DFT results

According to DFT-LDA, Rb5SeCl3 (P-62m) has a ΔEf of -1.5 eV atom⁻¹.